Calculated properties

formula & case & theory & remark & result \\
\hline
2×1-reconstructed clean Si(001) & reaction Si2H6(g) → SiH3* + SiH3* (dissociative adsorption; the two halves go to the two atoms of one dimer) at whichever two nearby dimer atoms give the lowest path (bare Si and bare Si), 2.36 nm² cell & transition-state theory on r2SCAN+rVV10 & this method missed its lab check on barriers; a lower path may exist & log₁₀ of the rate of crossing the barrier from the gas, per free site, in s⁻¹, at p = 1 Torr and T = 400 °C 1.4; log₁₀ of the rate of crossing the barrier from the gas, per free site, in s⁻¹, at p = 1 Torr and T = 600 °C 1.6; log₁₀ of the rate of crossing the barrier from the gas, per free site, in s⁻¹, at p = 1 Torr and T = 800 °C 1.8; log₁₀ of the rate of crossing the barrier from the gas, per free site, in s⁻¹, at p = 1 Torr and T = 1000 °C 1.9; base-10 logarithm of the rate constant (s⁻¹) at 400 °C, with the adsorbed state as the initial state 7.7; base-10 logarithm of the rate constant (s⁻¹) at 600 °C, with the adsorbed state as the initial state 8.8 \\
α-cristobalite SiO2(101) with 4.9 single silanols per nm² & reaction O-Zr(C5H5)(NMe2)2* + O3 → O-Zr(C5H5)(NMe2)(NMeCH2-OOOH)* (oxidant's insertion; following O-H* + ZrCp(NMe2)3 → O-Zr(C5H5)(NMe2)2* + HNMe2; the grafted Zr is bonded to one O of the surface), 1.63 nm² cell & transition-state theory on RPBE//r2SCAN+rVV10 & not checked against measurements; a lower path may exist; one determinant describes ozone poorly & log₁₀ of the rate of crossing the barrier from the gas, per free site, in s⁻¹, at p = 1 Torr and T = 100 °C -3.7; log₁₀ of the rate of crossing the barrier from the gas, per free site, in s⁻¹, at p = 1 Torr and T = 200 °C -2.7; log₁₀ of the rate of crossing the barrier from the gas, per free site, in s⁻¹, at p = 1 Torr and T = 300 °C -2.0; log₁₀ of the rate of crossing the barrier from the gas, per free site, in s⁻¹, at p = 1 Torr and T = 400 °C -1.5 \\
otherwise H-terminated Ge(001)-(2×1) & reaction Ge2H6(g) → Ge2H5* + H* (dissociative adsorption) at the two atoms of one dimer (bare Ge and bare Ge), 2.56 nm² cell & transition-state theory on HSE06-D3(BJ)//r2SCAN+rVV10 & r2SCAN+rVV10 missed its lab check on barriers & log₁₀ of the rate of crossing the barrier from the gas, per free site, in s⁻¹, at p = 1 Torr and T = 300 °C 2.0; log₁₀ of the rate of crossing the barrier from the gas, per free site, in s⁻¹, at p = 1 Torr and T = 400 °C 1.9; log₁₀ of the rate of crossing the barrier from the gas, per free site, in s⁻¹, at p = 1 Torr and T = 500 °C 1.9; base-10 logarithm of the rate constant (s⁻¹) at 300 °C, with the adsorbed state as the initial state 7.1; base-10 logarithm of the rate constant (s⁻¹) at 400 °C, with the adsorbed state as the initial state 7.9; base-10 logarithm of the rate constant (s⁻¹) at 500 °C, with the adsorbed state as the initial state 8.4 \\
(001)-oriented silicon with a chemisorbed hydrogen adlayer (2×1 reconstruction) & reaction GaCH3(g) + H* → GaH(CH3)* (insertion in a surface bond) at a surface Ge atom next to Si, 2.36 nm² cell & transition-state theory on HSE06-D3(BJ)//r2SCAN+rVV10 & not checked against measurements & base-10 logarithm of the forward reaction rate (s⁻¹ per vacant site) for the gaseous reactant at 1 Torr and 400 °C 0.8; base-10 logarithm of the forward reaction rate (s⁻¹ per vacant site) for the gaseous reactant at 1 Torr and 600 °C 1.4; base-10 logarithm of the forward reaction rate (s⁻¹ per vacant site) for the gaseous reactant at 1 Torr and 800 °C 1.7; base-10 logarithm of the forward reaction rate (s⁻¹ per vacant site) for the gaseous reactant at 1 Torr and 1000 °C 2.0; log_10 k(400 °C) for barrier crossing by the adsorbed reactant (k in s⁻¹) 4.8; log_10 k(600 °C) for barrier crossing by the adsorbed reactant (k in s⁻¹) 6.5 \\